Calculated properties

- GeSe₂ in R-3m: r2SCAN+rVV10 rigidity modulus 23 GPa, tensile modulus 57 GPa; vs observed: GeSe2 (amorphous): shear modulus = 10 GPa, Young's modulus = 27.5 GPa
- Ag₂Li₂Na in P4/mmm: r²SCAN rigidity modulus 10 GPa, tensile modulus 26 GPa
- In₃Pd₂Sc₃ in P-62m: r²SCAN rigidity modulus 42 GPa, tensile modulus 110 GPa
- AlInNa₂Te₄ in I-4: r²SCAN rigidity modulus 7 GPa, tensile modulus 19 GPa
- TbCrO4 in I41/amd: r2SCAN+U rigidity modulus 50 GPa, tensile modulus 135 GPa
- AsO₄Pr in I4₁/a: r²SCAN rigidity modulus 61 GPa, tensile modulus 161 GPa
- LiSnCl3 in R3c: r²SCAN rigidity modulus 6 GPa, tensile modulus 16 GPa
- FN₃O₂S in Cc: r2SCAN+rVV10 rigidity modulus 8 GPa, tensile modulus 20 GPa
- Ir₃Ni₂Tb in P6/mmm: r²SCAN rigidity modulus 99 GPa, tensile modulus 260 GPa
- BaSrMgWO6 in F-43m: r2SCAN+rVV10 rigidity modulus 91 GPa, tensile modulus 226 GPa
- Cs2TeO4 in Pnma: r2SCAN+rVV10 rigidity modulus 10 GPa, tensile modulus 27 GPa
- V5AlC2 in Immm: r²SCAN rigidity modulus 106 GPa, tensile modulus 274 GPa